PET-MAD-S 1.6 (machine-learned potential) predicts that tetragonal CaIn2As (No. 123) has a V/N of 24 Å³/atom.
r²SCAN gives hexagonal LiSr2AgP2 (No. 187) a V/N of 23 Å³/atom.
HSE06 gives monoclinic Gd3SbO3 (No. 12) (remark: not the ground state) a total magnetic moment per atom of 3.0 Bohr magnetons per atom.
GLLB-SC gives trigonal PbCdS2 (No. 156) (remark: doubtful) a hole effective mass m_h* harmonically averaged over directions of 0.787 mₑ.